Simulation summary

A hydroxyl's O at interstitial H (charge -1; with two electrons trapped on metals) in amorphous In-Ga-Zn oxide (In:Ga:Zn = 3:1:2) was studied in HSE06 on r2SCAN geometries (remark: such values missed their lab check; a learned potential made the glass; most sites may ionize in a larger cell; some sites aren't minima in HSE06; some sites include a lasting rearrangement of the glass; most sites are probably less stable than at charge +1), where its ¹⁷O C_Q magnitude (mean of 20 sites) equals 5.71 MHz, its ¹⁷O C_Q magnitude (min of 20 sites) equals 4.28 MHz, its upper end of the range of ¹⁷O C_Q magnitudes across 20 sites equals 7.88 MHz, its standard deviation (1σ) of the magnitude of the ¹⁷O quadrupolar coupling constant C_Q over 20 sites equals 0.77 MHz, its mean magnitude of the ¹⁷O quadrupolar coupling constant C_Q over the 6 sites coordinated by 2 In and 1 Zn equals 5.56 MHz and its mean magnitude of the ¹⁷O quadrupolar coupling constant C_Q over the 3 sites coordinated by 1 In and 1 Ga equals 7.07 MHz. Within HSE06 on r2SCAN geometries, the O atom (of those within 4 Å) whose 1s level changes most at an O vacancy holding one H (charge +1) in amorphous InGaO_x (In/Ga = 1/1) (remark: such values missed their lab check; a learned potential made the glass; some sites include a lasting rearrangement of the glass) is found to have a ¹⁷O C_Q magnitude (mean of 12 sites) of 4.09 MHz, a ¹⁷O C_Q magnitude (min of 12 sites) of 1.68 MHz, an upper end of the range of ¹⁷O C_Q magnitudes across 12 sites of 6.21 MHz and a standard deviation (1σ) of the magnitude of the ¹⁷O quadrupolar coupling constant C_Q over 12 sites of 1.63 MHz. Within HSE06 on r2SCAN geometries, the O atom (of those within 4 Å) whose 1s level changes most at interstitial H (charge -1) in amorphous InZnO_x (In/Zn = 1/1) (remark: such values missed their lab check; a learned potential made the glass; some sites may ionize in a larger cell; some sites include a lasting rearrangement of the glass; most sites probably have a lower form) is found to have a mean magnitude of the ¹⁷O quadrupolar coupling constant C_Q over the 3 sites coordinated by 3 In and 1 Zn of 3.00 MHz. The O atom (of those within 4 Å) whose 1s level changes most at an O vacancy holding one H (charge +1) in amorphous In-Zn oxide (In:Zn = 1:2) was studied in LAK on r2SCAN geometries (remark: such values missed their lab check; a learned potential made the glass; some sites include a lasting rearrangement of the glass), where its ¹⁷O C_Q magnitude (mean of 6 sites) equals 3.81 MHz, its ¹⁷O C_Q magnitude (min of 6 sites) equals 1.82 MHz, its upper end of the range of ¹⁷O C_Q magnitudes across 6 sites equals 5.23 MHz and its standard deviation (1σ) of the magnitude of the ¹⁷O quadrupolar coupling constant C_Q over 6 sites equals 1.54 MHz. The O atom (of those within 4 Å) whose 1s level changes most at interstitial H (charge -1) in non-crystalline InGaZnO₄ was studied in LAK on r2SCAN geometries (remark: such values missed their lab check; a learned potential made the glass; some sites aren't minima in HSE06; some sites include a lasting rearrangement of the glass; most sites probably have a lower form), where its ¹⁷O C_Q magnitude (mean of 63 sites) equals 3.34 MHz, its ¹⁷O C_Q magnitude (min of 63 sites) equals 0.98 MHz, its upper end of the range of ¹⁷O C_Q magnitudes across 63 sites equals 5.68 MHz, its standard deviation (1σ) of the magnitude of the ¹⁷O quadrupolar coupling constant C_Q over 63 sites equals 1.25 MHz, its mean magnitude of the ¹⁷O quadrupolar coupling constant C_Q over the 3 sites coordinated by 2 Ga and 1 Zn equals 4.96 MHz and its mean magnitude of the ¹⁷O quadrupolar coupling constant C_Q over the 4 sites coordinated by 1 Ga and 2 Zn equals 3.52 MHz. Within LAK on r2SCAN geometries, the O atom (of those within 4 Å) whose 1s level changes most at interstitial H (charge -1) in amorphous In-Ga oxide (In:Ga = 2:1) (remark: such values missed their lab check; a learned potential made the glass; some sites include a lasting rearrangement of the glass; most sites probably have a lower form) is found to have a ¹⁷O C_Q magnitude (mean of 8 sites) of 4.01 MHz, a ¹⁷O C_Q magnitude (min of 8 sites) of 2.19 MHz, an upper end of the range of ¹⁷O C_Q magnitudes across 8 sites of 5.54 MHz and a standard deviation (1σ) of the magnitude of the ¹⁷O quadrupolar coupling constant C_Q over 8 sites of 1.03 MHz. Within DFT (r2SCAN), a hydroxyl's O at an O vacancy holding two H (charge +2) in amorphous mixed oxide of indium, gallium and zinc in the atomic proportions 5:1:6 (remark: such values missed their lab check; a learned potential made the glass; some sites include a lasting rearrangement of the glass) is found to have a ¹⁷O C_Q magnitude (mean of 4 sites) of 3.41 MHz, a ¹⁷O C_Q magnitude (min of 4 sites) of 2.70 MHz, an upper end of the range of ¹⁷O C_Q magnitudes across 4 sites of 3.79 MHz and a standard deviation (1σ) of the magnitude of the ¹⁷O quadrupolar coupling constant C_Q over 4 sites of 0.51 MHz. Within LAK on r2SCAN geometries, a hydroxyl's O at interstitial H (charge -1; with two electrons trapped on metals) in amorphous In-Ga-Zn oxide (In:Ga:Zn = 1:4:1) (remark: such values missed their lab check; a learned potential made the glass; some sites may ionize in a larger cell; some sites include a lasting rearrangement of the glass; most sites are probably less stable than at charge +1) is found to have a ¹⁷O C_Q magnitude (mean of 8 sites) of 6.01 MHz, a ¹⁷O C_Q magnitude (min of 8 sites) of 4.74 MHz, an upper end of the range of ¹⁷O C_Q magnitudes across 8 sites of 7.50 MHz and a standard deviation (1σ) of the magnitude of the ¹⁷O quadrupolar coupling constant C_Q over 8 sites of 1.03 MHz.